{"compound": "face-centered cubic Pd (001) surface", "system": "film 9.7 angstroms in thickness", "method": "PBEsol", "average DOS within approximately ±0.2 eV of the Fermi level [states/eV per atom]": 2.088}
{"compound": "ZrTa2C3 (010) surface", "space_group": "Immm", "system": "film 9.1 angstroms in thickness", "method": "PBE", "average DOS within approximately ±0.2 eV of the Fermi level [states/eV per atom]": 0.203}
{"compound": "BaLu2Zr", "space_group": "P-6m2", "system": "(11-20) surface, 3.5 Å film", "method": "PBEsol", "average DOS within approximately ±0.2 eV of the Fermi level [states/eV per atom]": 1.977}
{"compound": "Li2GaPTe", "system": "slab cut parallel to the (110) plane, approximately 10 Å thick, indexed in the ordered unit cell, with Ag on the outermost Li sites", "method": "PBE", "remark": "doubtful", "average DOS within approximately ±0.2 eV of the Fermi level [states/eV per atom]": 0.325}
{"compound": "Nb4CN2 (100) surface", "space_group": "I4/mmm", "system": "film 8.9 angstroms in thickness", "method": "PBE", "average DOS within approximately ±0.2 eV of the Fermi level [states/eV per atom]": 0.515}
{"compound": "CoNi2Cu (110) surface", "space_group": "Pmm2", "system": "film 8.0 angstroms in thickness", "method": "PBEsol", "average DOS within approximately ±0.2 eV of the Fermi level [states/eV per atom]": 1.225, "spin polarization near the Fermi level [%]": -73.58, "max. atomic spin moment ms [Bohr magnetons]": 1.764}
{"compound": "epsilon-FeSi-type NiSi (001) surface", "system": "film 8.9 angstroms in thickness", "method": "WC", "average DOS within approximately ±0.2 eV of the Fermi level [states/eV per atom]": 0.315}
{"compound": "MnP-type CrP (010) surface", "space_group": "Pnma", "system": "film 4.5 angstroms in thickness", "method": "PBEsol", "remark": "doubtful", "average DOS within approximately ±0.2 eV of the Fermi level [states/eV per atom]": 1.032}